First-principles data

Task: estimate the r2SCAN meta-GGA result for BaSr4O5 (space group C2/m, no. 12).
Answer: frequency of the strongest IR mode 183 1/cm, integrated molar absorption coefficient of the strongest IR band 1726 km/mol, total infrared absorption intensity 6563 km/mol and highest polar LO phonon frequency 465 1/cm

Task: estimate the r²SCAN+rVV10 and r²SCAN result for AgCu2NbSe4 (space group P-42m, no. 111).
Answer: frequency of the strongest IR mode 308 1/cm, integrated molar absorption coefficient of the strongest IR band 163 km/mol, total infrared absorption intensity 243 km/mol and highest polar LO phonon frequency 313 1/cm

Q: What does r2SCAN meta-GGA give for fergusonite YTaO4 (space group C2/c, no. 15)?
A: The frequency of the strongest IR mode is 547 1/cm, the integrated molar absorption coefficient of the strongest IR band is 1251 km/mol, the total infrared absorption intensity is 6039 km/mol and the highest polar LO phonon frequency is 834 1/cm.

Task: estimate the r²SCAN+U and HSE06 result for CuCo(PO4)2 (space group P21/m, no. 11).
Answer: frequency of the strongest IR mode 882 1/cm, integrated molar absorption coefficient of the strongest IR band 3391 km/mol, total infrared absorption intensity 13565 km/mol and highest polar LO phonon frequency 1209 1/cm

Task: estimate the r²SCAN+rVV10 and r²SCAN result for CsBiSiS4 (space group P21/c, no. 14).
Answer: frequency of the strongest IR mode 554 1/cm, integrated molar absorption coefficient of the strongest IR band 545 km/mol, total infrared absorption intensity 2744 km/mol and highest polar LO phonon frequency 579 1/cm

Task: estimate the r2SCAN meta-GGA result for Cu2Nb8O21 (space group C2/m).
Answer: frequency of the strongest IR mode 435 1/cm, integrated molar absorption coefficient of the strongest IR band 5522 km/mol, total infrared absorption intensity 51228 km/mol and highest polar LO phonon frequency 978 1/cm

Q: What does r²SCAN and HSE06 give for SrCrTeO6 (space group P-31c, no. 163)?
A: The frequency of the strongest IR mode is 445 1/cm, the integrated molar absorption coefficient of the strongest IR band is 2085 km/mol, the total infrared absorption intensity is 6546 km/mol and the highest polar LO phonon frequency is 727 1/cm.

Q: What does r²SCAN and HSE06 give for Ba2CuWO6 (space group I4/mmm, no. 139)?
A: The frequency of the strongest IR mode is 582 1/cm, the integrated molar absorption coefficient of the strongest IR band is 3198 km/mol, the total infrared absorption intensity is 11217 km/mol and the highest polar LO phonon frequency is 745 1/cm.

Task: estimate the r²SCAN+U+rVV10 and HSE06 result for CrI2 (space group C2/m, no. 12).
Answer: frequency of the strongest IR mode 209 1/cm, integrated molar absorption coefficient of the strongest IR band 120 km/mol, total infrared absorption intensity 217 km/mol and highest polar LO phonon frequency 243 1/cm

Task: estimate the r2SCAN meta-GGA result for GaAl(PO4)2 (space group C2, no. 5).
Answer: frequency of the strongest IR mode 1107 1/cm, integrated molar absorption coefficient of the strongest IR band 1148 km/mol, total infrared absorption intensity 8455 km/mol and highest polar LO phonon frequency 1237 1/cm

Q: What does r²SCAN and HSE06 give for melanothallite (Cu2OCl2)?
A: The frequency of the strongest IR mode is 531 1/cm, the integrated molar absorption coefficient of the strongest IR band is 268 km/mol, the total infrared absorption intensity is 950 km/mol and the highest polar LO phonon frequency is 585 1/cm.

Task: estimate the r²SCAN+rVV10 and PBEsol+U result for CsMnBi (space group P4/nmm, no. 129).
Answer: frequency of the strongest IR mode 147 1/cm, integrated molar absorption coefficient of the strongest IR band 185 km/mol, total infrared absorption intensity 230 km/mol and highest polar LO phonon frequency 173 1/cm

Q: What does r2SCAN meta-GGA give for β-LiUO2(AsO4) (space group P-1)?
A: The frequency of the strongest IR mode is 782 1/cm, the integrated molar absorption coefficient of the strongest IR band is 1241 km/mol, the total infrared absorption intensity is 6551 km/mol and the highest polar LO phonon frequency is 971 1/cm.

Q: What does r²SCAN and HSE06 give for Gd2Zr2O7 pyrochlore?
A: The frequency of the strongest IR mode is 321 1/cm, the integrated molar absorption coefficient of the strongest IR band is 5779 km/mol, the total infrared absorption intensity is 13136 km/mol and the highest polar LO phonon frequency is 691 1/cm.

Q: What does r2SCAN meta-GGA give for marcasite-type FeP2?
A: The frequency of the strongest IR mode is 319 1/cm, the integrated molar absorption coefficient of the strongest IR band is 1527 km/mol, the total infrared absorption intensity is 3381 km/mol and the highest polar LO phonon frequency is 498 1/cm.

Task: estimate the r2SCAN meta-GGA result for SrLaGaO4 (space group I4mm).
Answer: frequency of the strongest IR mode 259 1/cm, integrated molar absorption coefficient of the strongest IR band 2003 km/mol, total infrared absorption intensity 5614 km/mol and highest polar LO phonon frequency 697 1/cm

Task: estimate the r2SCAN meta-GGA result for Na2Mg(SO4)2·4H2O (space group P21/c, no. 14).
Answer: frequency of the strongest IR mode 3495 1/cm, integrated molar absorption coefficient of the strongest IR band 2462 km/mol, total infrared absorption intensity 19027 km/mol and highest polar LO phonon frequency 3542 1/cm

Task: estimate the r²SCAN+rVV10 and r²SCAN result for MgHg2Se2S (space group Cmc21, no. 36).
Answer: frequency of the strongest IR mode 333 1/cm, integrated molar absorption coefficient of the strongest IR band 291 km/mol, total infrared absorption intensity 1694 km/mol and highest polar LO phonon frequency 377 1/cm

Task: estimate the r2SCAN meta-GGA result for Na2Ge2S5 (space group Cmcm, no. 63).
Answer: frequency of the strongest IR mode 392 1/cm, integrated molar absorption coefficient of the strongest IR band 229 km/mol, total infrared absorption intensity 1891 km/mol and highest polar LO phonon frequency 460 1/cm

Task: estimate the r2SCAN meta-GGA result for Nd4Cu2O7 (space group C2/m, no. 12).
Answer: frequency of the strongest IR mode 337 1/cm, integrated molar absorption coefficient of the strongest IR band 2023 km/mol, total infrared absorption intensity 9527 km/mol and highest polar LO phonon frequency 659 1/cm

Q: What does r2SCAN meta-GGA give for HgZnS2 (space group Pna21, no. 33)?
A: The frequency of the strongest IR mode is 217 1/cm, the integrated molar absorption coefficient of the strongest IR band is 317 km/mol, the total infrared absorption intensity is 1264 km/mol and the highest polar LO phonon frequency is 329 1/cm.

Task: estimate the r2SCAN meta-GGA result for Na2SnTeO6 (space group P-31c, no. 163).
Answer: frequency of the strongest IR mode 519 1/cm, integrated molar absorption coefficient of the strongest IR band 2509 km/mol, total infrared absorption intensity 4926 km/mol and highest polar LO phonon frequency 692 1/cm

Q: What does r²SCAN+U give for Sr3CoInO6 (space group R-3c, no. 167)?
A: The frequency of the strongest IR mode is 474 1/cm, the integrated molar absorption coefficient of the strongest IR band is 1453 km/mol, the total infrared absorption intensity is 6175 km/mol and the highest polar LO phonon frequency is 596 1/cm.

Task: estimate the r2SCAN meta-GGA result for Li2BeCl4 (space group Pnma, no. 62).
Answer: frequency of the strongest IR mode 501 1/cm, integrated molar absorption coefficient of the strongest IR band 355 km/mol, total infrared absorption intensity 2576 km/mol and highest polar LO phonon frequency 641 1/cm

Q: What does r²SCAN+U and HSE06 give for NaCrF6 (space group Pnma)?
A: The frequency of the strongest IR mode is 641 1/cm, the integrated molar absorption coefficient of the strongest IR band is 643 km/mol, the total infrared absorption intensity is 2455 km/mol and the highest polar LO phonon frequency is 798 1/cm.

Task: estimate the r²SCAN and HSE06 result for MgZn2IrO6 (space group R3, no. 146).
Answer: frequency of the strongest IR mode 504 1/cm, integrated molar absorption coefficient of the strongest IR band 2303 km/mol, total infrared absorption intensity 11038 km/mol and highest polar LO phonon frequency 737 1/cm

Q: What does r2SCAN meta-GGA give for La3GaO6 (space group Cmc21)?
A: The frequency of the strongest IR mode is 286 1/cm, the integrated molar absorption coefficient of the strongest IR band is 1195 km/mol, the total infrared absorption intensity is 8187 km/mol and the highest polar LO phonon frequency is 644 1/cm.

Task: estimate the r2SCAN meta-GGA result for In2TeO6 (space group P321, no. 150).
Answer: frequency of the strongest IR mode 457 1/cm, integrated molar absorption coefficient of the strongest IR band 904 km/mol, total infrared absorption intensity 6151 km/mol and highest polar LO phonon frequency 757 1/cm

Q: What does r2SCAN meta-GGA give for MgScGaO4 (space group Imma, no. 74)?
A: The frequency of the strongest IR mode is 369 1/cm, the integrated molar absorption coefficient of the strongest IR band is 1383 km/mol, the total infrared absorption intensity is 5590 km/mol and the highest polar LO phonon frequency is 742 1/cm.

Q: What does r2SCAN meta-GGA give for LaAlWO6 (space group P312, no. 149)?
A: The frequency of the strongest IR mode is 494 1/cm, the integrated molar absorption coefficient of the strongest IR band is 2622 km/mol, the total infrared absorption intensity is 10152 km/mol and the highest polar LO phonon frequency is 786 1/cm.

Q: What does r2SCAN meta-GGA give for CaCO3 (space group P321)?
A: The frequency of the strongest IR mode is 1410 1/cm, the integrated molar absorption coefficient of the strongest IR band is 2624 km/mol, the total infrared absorption intensity is 3790 km/mol and the highest polar LO phonon frequency is 1560 1/cm.

Q: What does r²SCAN+rVV10 and r²SCAN give for Na3Ca3AlSb4 (space group P63mc, no. 186)?
A: The frequency of the strongest IR mode is 145 1/cm, the integrated molar absorption coefficient of the strongest IR band is 930 km/mol, the total infrared absorption intensity is 2687 km/mol and the highest polar LO phonon frequency is 325 1/cm.